DFT results

Q: What does r2SCAN give for Au<sub>2</sub>Ga<sub>3</sub>Mg<sub>3</sub>Pd(11-20) (P-62m) (terminated by 2 Ga over PdAu<sub>2</sub>)?
A: The work function is 4.27 eV.

Task: estimate the r2SCAN result for B<sub>2</sub>La<sub>3</sub>N<sub>3</sub>Ni<sub>2</sub>(101) (I4/mmm) (terminated by La over N and La).
Answer: work function 2.32 eV

Q: What does r2SCAN give for the (10-11) surface of Mn3V(PO4)6 (R3) (ending in half a plane of O over O and PO)?
A: The work function is 8.42 eV.

Task: estimate the r2SCAN result for CrMgPd<sub>6</sub>(100) (P4/mmm) (terminated by MgCrPd<sub>2</sub> over 4 Pd).
Answer: work function 4.46 eV

Task: estimate the r2SCAN result for the (110) surface of Cr3GaN (P-4m2) (ending in CrGaN over 2 Cr).
Answer: work function 4.27 eV

Q: What does r2SCAN give for the (101) surface of Fe2Rh4ZnGa (P4/mmm) (ending in half a plane of Rh over 2 Fe)?
A: The work function is 4.21 eV.

Task: estimate the r2SCAN result for BaCu<sub>4</sub>FeLa<sub>4</sub>O<sub>13</sub>(110) (P4/m) (terminated by a half layer of BaFeO over O).
Answer: work function 4.11 eV

Q: What does r2SCAN give for Ag<sub>2</sub>Y(101) (I4/mmm) (terminated by a half layer of Ag over Y)?
A: The work function is 3.60 eV.

Task: estimate the r2SCAN result for tetragonal tungsten bronze Ba<sub>3</sub>Nb<sub>5</sub>O<sub>15</sub>(101) (terminated by O (out of NbO<sub>2</sub>) over Nb (out of NbO<sub>2</sub>), 2 O (out of NbO<sub>2</sub>), BaO<sub>2</sub>, NbO (out of NbO<sub>2</sub>), BaNbO<sub>3</sub> and NbO<sub>2</sub>).
Answer: work function 2.89 eV

Q: What does r2SCAN give for the (100) surface of SmAu2In (Fm-3m) (ending in 2 Au over SmIn)?
A: The work function is 4.59 eV.

Task: estimate the r2SCAN result for Cu<sub>4</sub>Pt(110) (I4/m) (terminated by Cu over Cu and Pt).
Answer: work function 4.41 eV

Q: What does r2SCAN give for calcium digermanide(10-10) (P6<sub>3</sub>mc) (terminated by a half layer of Ge over CaGe)?
A: The work function is 3.80 eV.

Q: What does r2SCAN give for LaMgNi<sub>4</sub>(100) (F-43m) (terminated by a half layer of Mg over 2 Ni)?
A: The work function is 3.76 eV.

Q: What does r2SCAN give for BaGeNiSn<sub>2</sub>(001) (I4mm) (terminated by Ni over 2 Sn)?
A: The work function is 4.50 eV.

Task: estimate the r2SCAN result for Co<sub>4</sub>Mn<sub>3</sub>Si(101) (I4/mmm) (terminated by a half layer of Mn over Co, Mn, Co and Si).
Answer: work function 4.10 eV

Q: What does r2SCAN give for the (10-11) surface of La3Pt4 (R-3) (ending in half a plane of Pt over Pt and La)?
A: The work function is 3.11 eV.